cubic MnRu<sub>2</sub>As (space group Fm-3m)
functional: optB86b-vdW+SOC
density of states within about 0.2 eV of the Fermi level: 0.643 states/eV per atom
largest spin moment on one atom: 3.272 μB
largest orbital moment on one atom, in size: 0.037 μB

tetragonal WRu<sub>2</sub>Ni (space group I4/mmm), on the lattice of WCo2Ni
functional: PBEsol
density of states within about 0.2 eV of the Fermi level: 0.851 states/eV per atom
mean Fermi velocity: 4.779 10⁵ m/s
largest spin moment on one atom: 0.000 μB